Computed values

According to r2SCAN, tetragonal Ta2NbMo3 (space group I4/mmm, no. 139) (-0.75% biaxial strain in the (001) plane) has an a of 4.515 angstrom, a c-axis length of 19.46 angstrom, a ρ_calc of 12.43 g/cc, an average nearest-neighbor distance of 2.777 angstrom, a min. Nb–1NN distance of 2.778 angstrom and a first-shell Nb bond distance (max.) of 2.781 angstrom.
At the PBEsol+D3(BJ) level, trigonal SiS2 (space group P-3m1, no. 164) (on the lattice of SiSe2) shows a calculated smallest direct gap of 1.878 eV.
According to LDA, rhombohedral NbRuNiSi3 (space group R3m, no. 160) has a N(E) within ~0.2 eV of E_F of 0.444 states/eV per atom.
At the optB88-vdW level, Ca2PdAu3Cd2 (space group P3m1) (remark: doubtful: it includes the strain energy of another functional's geometry) shows a formation energy from the elements of -0.66 eV per atom.
According to PBEsol, tetragonal Pt2Zr2O (space group P4/mmm, no. 123) has a N(E) within ~0.2 eV of E_F of 0.686 states/eV per atom, a Hill shear modulus of 57.31 GPa, a Young's modulus (Voigt–Reuss–Hill average) of 156.9 GPa, an elastic stiffness constant C11 of 331.7 GPa, an elastic stiffness constant C12 of 139.2 GPa and an elastic stiffness constant C13 of 132.5 GPa.
At the MACE-MPA-0+D3(BJ) (machine-learned potential) level, rhombohedral SrCa2Ga4O9 (space group R32, no. 155) shows an average volume per atom of 11.8 Å³ per atom.
According to SCAN+rVV10, tetragonal AgAlZrSe4 (space group I-4, no. 82) has a direction-averaged hole mass m_h (harmonic mean) of 1.260 m0.
At the LDA level, Heusler MnNi2Sb (space group Fm-3m) shows a net spin moment of 0.96 μ_B/atom. In the lab, it shows a saturation moment per atom of 0.825 μB.
According to LDA, rhombohedral PbSrSTe (space group R3m, no. 160) has a bulk modulus of 50 GPa.
According to PBEsol, tetragonal Zr4WN4 (space group I4/m, no. 87) has a formation energy from the elements of -1.59 eV per atom.
According to TM, C12H16CdN2Se8 (space group C2/m) (remark: doubtful: it includes the strain energy of another functional's geometry) has a formation energy from the elements of 0.08 eV per atom.
At the OFR2 level, hexagonal BaAu2 (space group P6/mmm, no. 191) shows a N(E) within ~0.2 eV of E_F of 0.319 states/eV per atom and a ⟨v_F⟩ of 6.753 10⁵ m/s.